formula  case  functional  remark  isotropic ¹⁷O hyperfine coupling [MHz]  principal ¹⁷O hyperfine value (smallest in size) [MHz]  principal ¹⁷O hyperfine value (middle in size) [MHz]  principal ¹⁷O hyperfine value (largest in size) [MHz]
amorphous form of InGaZnO₄  O atom (neighbours Ga at 1.85 Å (which has 4 O), Ga at 1.88 Å (5 O), In at 2.27 Å (4 O); 2.61 Å from the defect) at an O vacancy (charge +1; the missing O was bonded to 2 In, 1 Ga and 1 Zn; nearest metals In at 2.0 Å, Zn at 2.2 Å, Ga at 2.3 Å, In at 2.8 Å and Zn at 3.2 Å)  r2SCAN meta-GGA  not checked against measurements; a learned potential made the glass; it may ionize in a larger cell; this form is never the stable one in HSE06  -78.8  -72.7  -73.0  -90.5